With r2SCAN ΔSCF on r2SCAN+rVV10 geometries, we obtain for a surface Mo atom (bonded to 10 Mo, and to Al of the adsorbate; 0.1 Å below the adsorbate-free surface's top heavy atom) beside the adsorbed product of the step AlHMe2 → AlMe2* + H* on bare Mo(110) (coverage 0.89 per nm²) (remark: its lab check passed, but had no case like this; the product may have lower forms) a Mo 3d5/2 binding energy (referenced to the Fermi level, calibrated to one measured line) of 227.48 eV, an EB(Mo 3d5/2) − EB(substrate Mo 3d5/2) of -0.42 eV, an initial-state component of the Mo 3d5/2 binding energy shift with respect to the substrate line of -0.34 eV and a final-state (screening) contribution to the Mo 3d5/2 binding energy shift from the substrate line of -0.08 eV.